Computed values

AcUZrO6 in P-31c; r²SCAN+U; electron effective mass: 7.20 electron masses
KIn(SeO3)2 in Pnma; DFT (r2SCAN); electron effective mass: 0.83 electron masses
C14H13N3O2S in P-1; r²SCAN+rVV10; electron effective mass: 19.00 electron masses
C4H6LiN3O6 in P-1; r²SCAN+rVV10; electron effective mass: 3.30 electron masses